Computed values

DFT-r2SCAN gives Al$_{5}$Sc$_{4}$Mg (101) [P4/mmm] (12.5 Å slab) an average distance from each atom to its closest neighbor of 2.889 Å, a slab thickness d between the centres of the outermost atoms of 12.20 Å and a smallest interatomic separation of 2.789 Å.